DFT results

Formula, Space group, System, Theory, "Shortest Ga-As distance (among the unstrained crystal's neighbours, at the highest stress) [Å]", "Longest Ga-As distance (among the unstrained crystal's neighbours, at the highest stress) [Å]"
GaAs, F-43m, "in compression along [100], other stresses relaxed", r2SCAN, 2.45, 2.45